First-principles data

Task: estimate the r2SCAN result for Ba5Bi2OTe (P4/mmm).
Answer: bulk modulus K 33 GPa

Q: What does HSE12 give for Au4Ti (I4/m, tetragonal)?
A: The D(E) averaged from about 0.2 eV below to about 0.2 eV above EF is 0.254 states/eV per atom.

Q: What does LDA give for SnIrS4 (P2/m, monoclinic) (remark: doubtful: it includes the strain energy of another functional's geometry)?
A: The ΔEf is -0.53 eV atom⁻¹.

Q: What does PBEsol give for WYN3 (R3c, rhombohedral)?
A: The bulk modulus K is 200 GPa.

Q: What does optPBE-vdW give for GaCuPdBa (R3m, rhombohedral)?
A: The ΔEf is -0.48 eV atom⁻¹.

Task: estimate the PET-OMat-S (machine-learned potential) result for Ga3LaMg4 (P4/mmm, tetragonal).
Answer: stiffness matrix element C44 35.79 GPa, Poisson's ratio (Voigt–Reuss–Hill average) 0.230, polycrystalline longitudinal sound velocity 4.801 km s⁻¹, shear sound speed (polycrystalline) 2.844 km s⁻¹ and θD from the mean sound velocity 330.4 K

Task: estimate the PBEsol result for Mg3Zn3S2Se4 (P3m1).
Answer: static k value 8.5

Task: estimate the LDA result for Sr2N (R-3m) (on the lattice of Ca2N).
Answer: D(E) averaged from about 0.2 eV below to about 0.2 eV above EF 0.366 states/eV per atom and Fermi velocity averaged over the Fermi surface 4.084 10⁵ m/s

Q: What does PET-OMat-S (machine-learned potential) give for germanium carbide (P3m1, trigonal) (at 10 GPa)?
A: The softest optical mode frequency at q = 0 (negative if unstable) is 100.6 cm^-1.

Task: estimate the r2SCAN+rVV10 result for CdHg3Te4 (I-42m) (-1% biaxial strain in the (100) plane).
Answer: mean atomic volume 34.5 A^3/atom

Task: estimate the r2SCAN result for Co2Ag2In3Sb3 (P3m1, trigonal) (-3.6% uniaxial strain along [1-100], other dimensions held).
Answer: mean nearest-neighbor separation 2.634 Å, minimum first-shell distance around In 2.592 Å and d_max from In to its first coordination shell 3.123 Å

Q: What does PBEsol give for Ru5Ge (Cmmm)?
A: The D(E) averaged from about 0.2 eV below to about 0.2 eV above EF is 1.064 states/eV per atom.

Q: What does LDA give for ZnKSbBr2Cl4 (C2, monoclinic) (remark: doubtful)?
A: The hole effective mass mh* harmonically averaged over directions is 3.402 m₀.

Q: What does r2SCAN give for Ni9Y2Mg (R3m, rhombohedral) (+1.5% biaxial strain in the (10-10) plane, other dimensions held)?
A: The total magnetic moment per atom is 0.24 Bohr magnetons per atom.

Q: What does PBEsol give for TlK2PO4 (Imm2, orthorhombic)?
A: The mean atomic volume is 17.1 A^3/atom.

Task: estimate the SevenNet-l3i5 (machine-learned potential) result for RhZnCl6 (R-3, rhombohedral).
Answer: softest optical mode frequency at q = 0 (negative if unstable) 48.90 cm^-1